Simulation summary

| Crystal | System | Functional | Remark | Result |
|---|---|---|---|---|
| TiN(001)/m-HfO2(010)/TiN(001) stack with 3.7 extra O atoms per nm² | O atom (bonded to 2 Hf at 1.98 to 2.00 Å and 1 La at 2.21 Å; bonded to the added La; 2.4 Å into the monoclinic HfO2(010) from the electrode's outer plane) at La on Ti's site (0.5 Å outside the electrode's outer plane) in a stack | LAK ΔSCF on r2SCAN geometries | atoms' shifts narrowly missed their lab check; one small model of the interface; the shift's zero is unsure by a few tenths of an eV | ΔBE(O 1s) vs. the defect-free m-HfO2(010) mean at 3–5.5 Å from the metal -0.46 eV |
| Al2O3/Si(001) interface | O atom (bonded to 1 Si at 1.68 Å and 2 Al at 1.91 to 1.99 Å; 1.8 Å from the defect's centre; 1.2 Å into the amorphous Al2O3 from the interface) at an O vacancy (charge 0; 0.2 Å into the amorphous Al2O3 from the interface) in a stack | r2SCAN ΔSCF on HSE06 geometries | atoms' shifts narrowly missed their lab check; one small model of the interface; includes a wider rearrangement of the stack | O 1s chemical shift from the average binding energy in the bulk-like region of the amorphous Al2O3 in the absence of the defect -0.26 eV |
| zincite (OZn) | Sn–Cu defect pair (Sn(Zn)–Cu(Zn)), charge +1, atom: O with 1 Sn at 1.98 Å and 3 Zn at 2.05 to 2.10 Å, 2.0 Å from the defect | HSE06 ΔSCF on r2SCAN geometries | such values missed their lab check | E_B(O 1s) − E_B(O 1s, perfect crystal) 1.36 eV |
| SiO2 on polar 4H-SiC surfaces | O atom (bonded to 1 Si at 1.53 Å; 0.0 Å from the defect's centre; 3.4 Å into the amorphous SiO2 from the interface at the Si face (0001) of 4H-SiC) at an O dangling bond (backed by one Si) (charge -1; 3.4 Å into the amorphous SiO2 from the interface at the Si face (0001) of 4H-SiC) in a stack | r2SCAN ΔSCF on HSE06 geometries | atoms' shifts narrowly missed their lab check; one small model of the interface | O 1s chemical shift from the average binding energy in the bulk-like region of the amorphous SiO2 in the absence of the defect -5.20 eV |
| (-111)-oriented monoclinic HfO2 after surface hydroxylation (2.3 × 10¹⁴ terminal and 2.3 × 10¹⁴ bridging OH groups/cm²) | O atom (bonded to C and Si, and to Hf of the surface) of intact adsorbed SiMe3(OEt), adsorption density 0.76 nm⁻² | HSE06 ΔSCF on r2SCAN+rVV10 geometries | not checked against measurements | core-level O 1s binding-energy shift (relative to O bonded to C and Si in gaseous SiMe3(OEt)) 0.44 eV |
| alpha-quartz GeO2 | missing Ge atom (V(Ge)), charge 0, atom: O with 2 Ge at 1.72 to 1.73 Å, 2.5 Å from the defect | PBEsol ΔSCF on r2SCAN geometries | such values missed their lab check | E_B(O 1s) − E_B(O 1s, perfect crystal) -0.28 eV |
| amorphous indium gallium zinc oxide with an atomic ratio of In:Ga:Zn = 2:1:2 | O atom (neighbours Ga at 1.83 Å (which has 4 O), Ga at 1.86 Å (5 O), Zn at 2.11 Å (5 O); 3.39 Å from the defect) at an O vacancy (charge 0; the missing O was bonded to 2 In and 2 Zn; nearest metals In at 2.0 Å, In at 2.2 Å, Zn at 2.6 Å, Zn at 3.1 Å and In at 3.7 Å) | LAK ΔSCF on r2SCAN geometries | not checked against measurements; a learned potential made the glass; it may ionize in a larger cell | O 1s core-level binding energy shift relative to the O average in the defect-free film -0.12 eV |
| baddeleyite (O2Zr) | O–O defect pair (O(i)–O(i)), charge -2, atom: O with 1 O at 1.44 Å and 4 Zr at 2.09 to 2.74 Å, part of the defect | HSE06 ΔSCF on r2SCAN geometries | such values missed their lab check | O 1s BE shift referenced to the mean over O sites in the pristine host 1.28 eV |
| Al2O3 on Al0.25Ga0.75N(0001) | O atom (bonded to 3 Al at 1.78 to 2.00 Å; 6.4 Å from the defect's centre; 5.0 Å into the amorphous Al2O3 from the interface at the Ga face (0001) of Al0.25Ga0.75N) at an O vacancy (charge 0; 3.2 Å into the amorphous Al2O3 from the interface at the N face (000-1) of Al0.25Ga0.75N) in a stack | r2SCAN ΔSCF on HSE06 geometries | atoms' shifts narrowly missed their lab check; one small model of the interface; the glass has partly ordered | O 1s core-level shift relative to the same atom in the defect-free structure 0.00 eV |
| indium zinc oxide (amorphous, 1 In per 5 Zn) | random atom, pristine structure | LAK ΔSCF on r2SCAN geometries | not checked against measurements; a learned potential made the glass | highest of 16 site-resolved oxygen 1s binding-energy shifts, with the oxygen mean in the defect-free film taken as zero 0.66 eV; 1σ spread of the O 1s core-level binding-energy shift over 16 sites 0.34 eV; average O 1s binding energy of the 3 sites bonded to 2 In and 2 Zn minus the average for O in the defect-free film -0.24 eV; average O 1s binding energy of the 7 sites bonded to 1 In and 3 Zn minus the average for O in the defect-free film 0.20 eV; O 1s core-level shift (CLS) averaged over the 5 sites with 4 Zn as bonded neighbours and referenced to the mean O binding energy in the defect-free film 0.00 eV; mean shift in Zn 2p core-electron binding energy (ΔCEBE) across 4 sites, measured from the zinc average in the defect-free film 0.06 eV |
| Si4O5N2/Si(001) interface | O atom (bonded to 3 Si at 1.77 to 1.80 Å; 0.2 Å from the defect's centre; 3.6 Å into the amorphous Si4O5N2 from the interface) at an N vacancy (charge +1; 3.7 Å into the amorphous Si4O5N2 from the interface) in a stack | HSE06 ΔSCF | atoms' shifts narrowly missed their lab check; one small model of the interface; atoms move off their sites | O 1s chemical shift from the average binding energy in the bulk-like region of the amorphous Si4O5N2 in the absence of the defect 2.82 eV |
| indium zinc oxide (amorphous, 2 In per 1 Zn) | O atom (of those within 4 Å) whose 1s level changes most at an O vacancy holding one H (charge -1; with two electrons trapped on metals) | HSE06 ΔSCF on r2SCAN geometries | not checked against measurements; a learned potential made the glass; without the cell's charged background, about 0.2 eV higher per unit of positive charge; most sites may ionize in a larger cell; some sites aren't minima in HSE06; most sites include a lasting rearrangement of the glass; most sites are probably less stable than at charge +1 | mean shift in O 1s core-electron binding energy (ΔCEBE) across 4 sites, measured from the oxygen average in the defect-free film -0.46 eV; E_b(O 1s, lowest of 4 sites) − E_b(O 1s, defect-free film mean) -0.87 eV; highest of 4 site-resolved oxygen 1s binding-energy shifts, with the oxygen mean in the defect-free film taken as zero 0.01 eV |